Simulation summary

[r²SCAN+U] triclinic Ni7In2Si8O26 [P1, triclinic]: volume per atom = 10.2 Å3/atom